{"formula": "ordered Hg0.2Cd0.8Se0.4Te0.6", "sg": "R3m", "xc": "HISS", "theoretical E_g [eV]": 1.07}
{"formula": "ZrSc3Mo6Cr2", "sg": "R3m", "xc": "HSE06", "theoretical E_g [eV]": 0.00}